According to LAK ΔSCF on r2SCAN geometries, an O atom (neighbours Ga at 1.84 Å (which has 4 O), Ga at 1.87 Å (5 O), Zn at 2.08 Å (4 O), Zn at 2.17 Å (5 O); 2.47 Å from the defect) at an O vacancy (charge +2; the missing O was bonded to 3 Ga; nearest metals Ga at 2.4 Å, Ga at 2.5 Å, Ga at 2.6 Å, Ga at 2.8 Å and Zn at 3.0 Å) in amorphous Ga-Zn-O with Ga:Zn = 2:1 (remark: not checked against measurements; a learned potential made the glass; includes a lasting rearrangement of the glass; without the cell's charged background, about 0.2 eV higher per unit of positive charge) has an O 1s binding energy relative to the average for oxygen in the defect-free film of 0.00 eV.
According to B2GP-PLYP-D3(BJ)//ωB97X-D3(BJ), the gas-phase dissociative ionization e⁻ + RhCl(CO) → Rh(CO) + Cl⁺ + 2 e⁻ (remark: not checked against measurements; a ground state's spin is unsure) has a thermodynamic threshold (T = 0 K) of 16.04 eV.
At the r2SCAN+rVV10 level, a surface Si atom (bonded to F and 2 Si, and to F of the adsorbate; 1.4 Å below the adsorbate-free surface's top heavy atom; one of 2 alike) beside reacted F2 (split into 2 × F (on Si)) on F-terminated Si(100)-(2×1) (one F per dimer atom) (θ = 0.85 nm⁻²) (remark: other products may be lower) shows a length of the Si–F bond of 1.60 Å, a d(Si–Si) of 2.35 Å and a length of the Si-F bond to the adsorbed species of 1.58 Å.
According to DD-r2SCAN, a complex of a missing As atom and a C-on-As substitution in B3 aluminium arsenide (lowest-energy configuration for each charge state) (remark: the pair may not be bound; not checked against measurements) has an Ω_rel for q = -2 with E_F at the valence-band maximum of -48.4 Å3, a charge-state -2 relaxation volume, Fermi level pinned to the conduction band edge of -42.6 Å3, a biaxial strain coefficient of the defect formation energy ((001) plane, tensile positive), lowest value over all orientations, charge state -2, Fermi energy at the valence-band edge of 143 meV/%, an upper bound over defect orientations of the formation energy change per unit tensile biaxial strain in the (001) plane, charge -2, Fermi level at VBM of 434 meV/%, a strain sensitivity of the defect formation energy under [110] uniaxial tensile stress, signed minimum over orientations (q = -2, Fermi level at VBM) of 62 meV/% and a maximum strain derivative of the defect formation energy over orientations, uniaxial tension along [110], charge state -2, Fermi level at the VBM of 218 meV/%.
According to TASK on r2SCAN geometries, the P63mc phase of GaN incorporating 1.2×10²¹ Te atoms per cm³ in place of 2.78% of its N atoms (regularly spaced neutral dopants, constrained to the pristine r2SCAN cell, no SO coupling) (remark: the same calculation in HSE06 missed its lab check) has a conduction-electron optical mass m_opt of 0.461 m₀ and an unscreened plasma frequency of 1.91 eV.
At the PBEsol on HSE06 geometries level, a complex of a missing Zn atom and a Cu-on-Zn substitution in wurtzite zinc monoxide (charge state 0, total spin 3/2, approximate point group C1) (remark: another electronic state than HSE06's; sensitive to the k-mesh) shows a total copper spin population of 0.80 electrons, a total oxygen spin population of 1.94 electrons and a total zinc spin population of 0.26 electrons.
According to DD-RSH-CAM, a C-on-N substitution in monoclinic Al₃YN₄ (Cm) (ordered alloy, 2a site coordinated by 2 Al and 2 Y at an average distance of 1.99 Å) (remark: this charge state isn't settled) has a shortest C–Al bond length, q = 0 of 1.94 Å, an off-center displacement of C (charge state 0) of 0.04 Å, a shortest C–Al bond length, q = -1 of 1.89 Å and an off-center displacement of C (charge state -1) of 0.11 Å.
According to DFT (PBEsol), body-centered cubic elemental tantalum (remark: not checked against measurements) has a ballistic conductance per unit area across the (001) plane of 1.85 ×10¹⁵ S/m², a ballistic conductance per unit area across the (110) plane of 1.80 ×10¹⁵ S/m², a ballistic conductance per unit area across the (111) plane of 1.81 ×10¹⁵ S/m² and an average Sharvin conductance per unit area over all plane orientations of 1.82 ×10¹⁵ S/m².
According to r2SCAN on r2SCAN+rVV10 geometries, a surface Mo atom (bonded to H and 10 Mo; level with the adsorbate-free surface's top heavy atom; one of 2 alike) beside the adsorbed product of the step SiHMe3 → SiMe3* + H* on pristine molybdenum (110) substrate (θ = 0.89 nm⁻²) (remark: the product may have lower forms) has a Bader charge on Mo in the ground state of 0.10 e, a Bader charge of Mo with the core hole (hole charge included) of -0.34 e and a highest minus lowest initial-state Mo 3d5/2 core-level shift (CLS) among like atoms of 0.08 eV.
According to PW6B95-D3(BJ)//ωB97X-D3(BJ), an intermediate formed when H₂ oxidatively adds to Pt(PF₃)₃ in the gas phase to afford PtH₂(PF₃)₃ (singlet, with both the reactant and the product bonds) (remark: not checked against measurements) has a ΔH_298 with respect to the isolated reactants of 7.3 kJ mol⁻¹.
At the r2SCAN meta-GGA level, an ordered alloy formed by replacing 1 out of every 4 Ga atoms with Al in GaAs (gallium monoarsenide) (F-43m) (neutral Ga₃AlAs₄ supercell, space group P-43m, uniaxial tension along [111], all other stress components relaxed) shows an elastic strain energy per atom under a tensile strain of 1% of 1.0 meV/atom, an elastic strain energy per atom under a tensile strain of 2.5% of 6.1 meV/atom, an elastic strain energy per atom under a tensile strain of 5% of 23.5 meV/atom, an elastic strain energy per atom under a tensile strain of 7.5% of 51.1 meV/atom, an elastic strain energy per atom under a tensile strain of 10% of 86.9 meV/atom and an elastic strain energy per atom under a tensile strain of 12.5% of 128.9 meV/atom.
At the CCSD(T)//ωB97X-D3(BJ) level, the gas-phase dissociative electron attachment e⁻ + SeCl(NEtMe) → SeCl⁻ + NEtMe (remark: not checked against measurements) shows a thermodynamic threshold (T = 0 K) of -0.05 eV.
According to rev-vdW-DF2, CH2CHCCH adsorbed on Co/Si-terminated CoSi2(110) (remark: this method missed its lab check) has an adsorption energy, with more negative values meaning stronger binding of -2.78 eV and an E_f (vs. CH₄(g), H₂(g)) of 4.12 eV.
At the scalar-relativistic r2SCAN level, a single gas-phase pair of neutral Sn and Hf atoms (lowest electronic state found, head-on collision, vs. center-of-mass energy) (remark: not checked against measurements; lacks spin-orbit coupling, which matters here) shows a distance of closest approach r_0 at E = 1 eV of 2.064 Å, a distance of closest approach r_0 at E = 3 eV of 1.966 Å, a distance of closest approach r_0 at E = 10 eV of 1.771 Å, a distance of closest approach r_0 at E = 30 eV of 1.528 Å and a distance of closest approach r_0 at E = 100 eV of 1.237 Å.
According to HSE06 hybrid DFT, interstitial O in amorphous In-Ga-Zn oxide (In:Ga:Zn = 2:3:1) (at a site where it rests at charge 0 as a peroxide ion, with O bonded to In at 2.10 Å, In at 2.13 Å, and O bonded to Ga at 1.91 Å, In at 2.33 Å) (remark: a learned potential made the glass; not checked against measurements, and a related check on crystals missed; a single hole may be bound too weakly; one site in one model; a lower form of another sort isn't counted) has an acceptor level (0/-1) below E_c of 0.56 eV, a double acceptor level (-1/-2) below E_c of 1.48 eV, an acceptor level (0/-1) above E_v of 2.17 eV and a double acceptor level (-1/-2) above E_v of 1.25 eV.
At the RPBE//r2SCAN+rVV10 level, the etch step *RuF3 + *F → RuF4(g) (the Ru is an adatom, and takes F from the terrace) on Ru(0001) + 4.0 F nm⁻² (terrace) (lateral cell area of 1.01 nm²) (remark: not checked against measurements; a higher saddle may lie on the way; a structure isn't fully relaxed; its electronic state is in doubt) shows an E_a of 0.61 eV and a reverse barrier from the adsorbed products of 0.13 eV.